Formula  Space group  Case  Theory  Remark  Ionisation energy [eV]
LaAuAsH (11-20)  P3m1  film thickness 10.8 Å  r²SCAN  -  4.1
Sc₂Ge₂Se₅ (010)  Cm  film thickness 8.2 Å  HSE06  -  5.4
WMoSSe₃  Pmc2₁  two-dimensional (2D) nanosheet, 3-layer stack  r²SCAN  doubtful  5.6
WMo₂S₄Te₂  Cm  two-dimensional (2D) nanosheet, 2-layer stack  HSE06+D3  -  5.4
TiGa₂F₈ (010)  C2/m  film thickness 10.3 Å  HISS+SOC  -  7.9
InGa2BAs4  R3m  (11-20) surface, 9.8 Å film  r2SCAN+D3(BJ)  -  4.9
Sr₃Bi₂ (11-20)  P-3m1  film thickness 8.4 Å  PBEsol  -  3.3
TeO₃ (10-10)  R-3c  film thickness 5.7 Å  HISS  -  10.6
NpSeO₅  P2₁/m  two-dimensional (2D) nanosheet, 2-layer stack  rVV10  -  5.9
CaZnAs (010)  C2/m  film thickness 4.2 Å  HSE12s  -  3.2
HgZn₂S₂Se (11-20)  R3m  film thickness 5.9 Å  HISS  -  6.7
InAlAs2  P3m1  (11-20) surface, 4.1 Å film  r²SCAN  -  5.7
Ag3MnF7  Cm  (010) surface, 10.6 Å film  HSE03  doubtful: this k-mesh is coarse for a metal  6.8
CsAuTeSe2  C2/c  (001) surface, 7.3 Å film  HSE06  -  5.1
Hg₂Zn₃Te₅ (11-20)  R3m  film thickness 4.4 Å  r²SCAN  -  5.5
Y₂V₂O₇ (110)  C2/m  film thickness 16.0 Å  r2SCAN+D3(BJ)  -  3.3